Simulation summary

* Rb4KPd3F12 [Im-3m, #229]: r2SCAN meta-GGA EFG V_zz (Rb) 1.34 ×10²¹ V/m², Rb quadrupolar asymmetry parameter η_Q 0.00, magnitude of C_Q(Rb) 4.34 MHz, frequency of the uppermost Rb NQR line 2.17 MHz, EFG V_zz (K) 0.00 ×10²¹ V/m²
* Mg5Rh6Ga [Immm]: r2SCAN meta-GGA EFG V_zz (Ga) 0.52 ×10²¹ V/m², Ga quadrupolar asymmetry parameter η_Q 0.54, magnitude of C_Q(Ga) 2.15 MHz, frequency of the uppermost Ga NQR line 1.13 MHz
* KCaAt3 [Cmcm, #63]: r2SCAN+rVV10 EFG V_zz (K) 0.42 ×10²¹ V/m², K quadrupolar asymmetry parameter η_Q 0.11, magnitude of C_Q(K) 0.607 MHz, frequency of the uppermost K NQR line 0.304 MHz, EFG V_zz (Ca) 0.28 ×10²¹ V/m², Ca quadrupolar asymmetry parameter η_Q 0.42
* BaIrCuGa2 [P4/mmm, #123]: r2SCAN meta-GGA EFG V_zz (Ba) 3.43 ×10²¹ V/m², Ba quadrupolar asymmetry parameter η_Q 0.00, magnitude of C_Q(Ba) 19.6 MHz, frequency of the uppermost Ba NQR line 9.80 MHz, EFG V_zz (Cu) -12.6 ×10²¹ V/m², Cu quadrupolar asymmetry parameter η_Q 0.00
* SrSmCuTe3 [Cmcm, #63]: r2SCAN+rVV10 EFG V_zz (Sr) -2.69 ×10²¹ V/m², Sr quadrupolar asymmetry parameter η_Q 0.43, magnitude of C_Q(Sr) 19.9 MHz, frequency of the uppermost Sr NQR line 3.26 MHz, EFG V_zz (Cu) 0.62 ×10²¹ V/m², Cu quadrupolar asymmetry parameter η_Q 0.87
* C32H28Ag2F2N2O4 [P-1, #2]: r2SCAN+rVV10 EFG V_zz (F) 27.2 ×10²¹ V/m², F quadrupolar asymmetry parameter η_Q 0.16
* Cu15Si4 [I-43d, #220]: r2SCAN meta-GGA EFG V_zz (Si) 0.12 ×10²¹ V/m², Si quadrupolar asymmetry parameter η_Q 0.00
* Ac2IF5 [Immm, #71]: r2SCAN meta-GGA EFG V_zz (Ac) 22.7 ×10²¹ V/m², Ac quadrupolar asymmetry parameter η_Q 0.14, EFG V_zz (I) -14.1 ×10²¹ V/m², I quadrupolar asymmetry parameter η_Q 0.88, magnitude of C_Q(I) 235 MHz, frequency of the uppermost I NQR line 63.5 MHz
* NbSn3 [Imm2, #44]: r2SCAN meta-GGA EFG V_zz (Nb) 6.94 ×10²¹ V/m², Nb quadrupolar asymmetry parameter η_Q 0.62, magnitude of C_Q(Nb) 53.7 MHz, frequency of the uppermost Nb NQR line 8.66 MHz
* Ti5Te [Cmmm, #65]: r2SCAN meta-GGA EFG V_zz (Te) 7.76 ×10²¹ V/m², Te quadrupolar asymmetry parameter η_Q 0.32
* ZnGe2F6 [C2/c, #15]: r2SCAN meta-GGA EFG V_zz (Zn) -3.36 ×10²¹ V/m², Zn quadrupolar asymmetry parameter η_Q 0.12, magnitude of C_Q(Zn) 9.92 MHz, frequency of the uppermost Zn NQR line 2.97 MHz, EFG V_zz (Ge) -18.3 ×10²¹ V/m², Ge quadrupolar asymmetry parameter η_Q 0.66
* Ba2Mg(BO3)2 [R-3m]: r2SCAN meta-GGA EFG V_zz (Ba) 18.4 ×10²¹ V/m², Ba quadrupolar asymmetry parameter η_Q 0.00, magnitude of C_Q(Ba) 105 MHz, frequency of the uppermost Ba NQR line 52.4 MHz, EFG V_zz (Mg) 0.24 ×10²¹ V/m², Mg quadrupolar asymmetry parameter η_Q 0.01
* Rb2MgSn [Cmcm, #63]: r2SCAN meta-GGA EFG V_zz (Rb) -2.43 ×10²¹ V/m², Rb quadrupolar asymmetry parameter η_Q 0.35, magnitude of C_Q(Rb) 7.83 MHz, frequency of the uppermost Rb NQR line 3.99 MHz, EFG V_zz (Mg) -4.03 ×10²¹ V/m², Mg quadrupolar asymmetry parameter η_Q 0.10
* La2Mo2N5 [P4/mmm]: r2SCAN meta-GGA EFG V_zz (Mo) 14.3 ×10²¹ V/m², Mo quadrupolar asymmetry parameter η_Q 0.00, magnitude of C_Q(Mo) 7.59 MHz, frequency of the uppermost Mo NQR line 2.28 MHz
* Ag3ZnAl3 [R3m, #160]: r2SCAN meta-GGA EFG V_zz (Al) -1.24 ×10²¹ V/m², Al quadrupolar asymmetry parameter η_Q 0.85, magnitude of C_Q(Al) 4.41 MHz, frequency of the uppermost Al NQR line 1.20 MHz
* C12H12FeO6 [P21/c, #14]: r2SCAN+rVV10 EFG V_zz (Fe) 14.8 ×10²¹ V/m², Fe quadrupolar asymmetry parameter η_Q 0.21
* Cs3NaHg2Cl8 [P-3m1, #164]: r2SCAN+rVV10 EFG V_zz (Na) -0.44 ×10²¹ V/m², Na quadrupolar asymmetry parameter η_Q 0.00, magnitude of C_Q(Na) 1.12 MHz, frequency of the uppermost Na NQR line 0.559 MHz
* NaCaScBr6 [P-31c, #163]: r2SCAN+rVV10 EFG V_zz (Na) -0.01 ×10²¹ V/m², Na quadrupolar asymmetry parameter η_Q 0.00, magnitude of C_Q(Na) 0.025 MHz, frequency of the uppermost Na NQR line 0.013 MHz, EFG V_zz (Ca) 0.60 ×10²¹ V/m², Ca quadrupolar asymmetry parameter η_Q 0.00
* C21H15FO2 [P21, #4]: r2SCAN+rVV10 EFG V_zz (F) 27.2 ×10²¹ V/m², F quadrupolar asymmetry parameter η_Q 0.18
* La2In2Ge [Cmcm, #63]: r2SCAN meta-GGA EFG V_zz (Ge) -6.08 ×10²¹ V/m², Ge quadrupolar asymmetry parameter η_Q 0.37, magnitude of C_Q(Ge) 28.8 MHz, frequency of the uppermost Ge NQR line 4.75 MHz
* Sc2CoPt [P4/mmm]: r2SCAN meta-GGA EFG V_zz (Sc) 0.53 ×10²¹ V/m², Sc quadrupolar asymmetry parameter η_Q 0.00, magnitude of C_Q(Sc) 2.81 MHz, frequency of the uppermost Sc NQR line 0.601 MHz, EFG V_zz (Co) 1.32 ×10²¹ V/m², Co quadrupolar asymmetry parameter η_Q 0.00
* Sr2AmNbO6 [P21/c, #14]: r2SCAN meta-GGA EFG V_zz (Sr) -5.23 ×10²¹ V/m², Sr quadrupolar asymmetry parameter η_Q 0.20, magnitude of C_Q(Sr) 38.6 MHz, frequency of the uppermost Sr NQR line 6.41 MHz, EFG V_zz (Nb) 1.73 ×10²¹ V/m², Nb quadrupolar asymmetry parameter η_Q 0.87
* LaCoPdGe2 [I-4m2, #119]: r2SCAN meta-GGA EFG V_zz (Ge) 8.12 ×10²¹ V/m², Ge quadrupolar asymmetry parameter η_Q 0.09, magnitude of C_Q(Ge) 38.5 MHz, frequency of the uppermost Ge NQR line 6.41 MHz
* NiPt3 [Imm2]: r2SCAN meta-GGA EFG V_zz (Ni) 1.02 ×10²¹ V/m², Ni quadrupolar asymmetry parameter η_Q 0.27, magnitude of C_Q(Ni) 4.00 MHz, frequency of the uppermost Ni NQR line 2.02 MHz
* Y4Pd2O [P21/m, #11]: r2SCAN meta-GGA EFG V_zz (O) 0.40 ×10²¹ V/m², O quadrupolar asymmetry parameter η_Q 0.45, magnitude of C_Q(O) 0.248 MHz, frequency of the uppermost O NQR line 0.072 MHz
* CaSn2P2 [P63/mmc, #194]: r2SCAN+rVV10 EFG V_zz (Ca) -0.019 ×10²¹ V/m², Ca quadrupolar asymmetry parameter η_Q 0.00, magnitude of C_Q(Ca) 0.019 MHz, frequency of the uppermost Ca NQR line 0.004 MHz, EFG V_zz (Sn) -11.9 ×10²¹ V/m², Sn quadrupolar asymmetry parameter η_Q 0.00
* LaNiPdGe2 [P4/nmm, #129]: r2SCAN meta-GGA EFG V_zz (La) 2.16 ×10²¹ V/m², La quadrupolar asymmetry parameter η_Q 0.00, magnitude of C_Q(La) 10.8 MHz, frequency of the uppermost La NQR line 2.31 MHz, EFG V_zz (Ni) -1.33 ×10²¹ V/m², Ni quadrupolar asymmetry parameter η_Q 0.00
* anatase HfO2: r2SCAN meta-GGA EFG V_zz (Hf) 5.36 ×10²¹ V/m², Hf quadrupolar asymmetry parameter η_Q 0.00, magnitude of C_Q(Hf) 437 MHz, frequency of the uppermost Hf NQR line 93.6 MHz, EFG V_zz (O) 0.58 ×10²¹ V/m², O quadrupolar asymmetry parameter η_Q 0.57
* TaNbCrMn [P4mm, #99]: r2SCAN meta-GGA EFG V_zz (Ta) 0.86 ×10²¹ V/m², Ta quadrupolar asymmetry parameter η_Q 0.00, magnitude of C_Q(Ta) 65.9 MHz, frequency of the uppermost Ta NQR line 14.1 MHz, EFG V_zz (Nb) -0.32 ×10²¹ V/m², Nb quadrupolar asymmetry parameter η_Q 0.00
* Ba2LaMoO6 [C2/m]: r2SCAN+U EFG V_zz (Ba) -3.56 ×10²¹ V/m², Ba quadrupolar asymmetry parameter η_Q 0.29, magnitude of C_Q(Ba) 20.3 MHz, frequency of the uppermost Ba NQR line 10.3 MHz, EFG V_zz (La) -6.93 ×10²¹ V/m², La quadrupolar asymmetry parameter η_Q 0.78
* YIrAs [I41md, #109]: r2SCAN meta-GGA EFG V_zz (Y) 2.77 ×10²¹ V/m², Y quadrupolar asymmetry parameter η_Q 0.35, EFG V_zz (As) 0.98 ×10²¹ V/m², As quadrupolar asymmetry parameter η_Q 0.59, magnitude of C_Q(As) 7.34 MHz, frequency of the uppermost As NQR line 3.88 MHz
* EuPtIn4 [Cmcm, #63]: r2SCAN meta-GGA EFG V_zz (Eu) 9.80 ×10²¹ V/m², Eu quadrupolar asymmetry parameter η_Q 0.02, magnitude of C_Q(Eu) 214 MHz, frequency of the uppermost Eu NQR line 64.2 MHz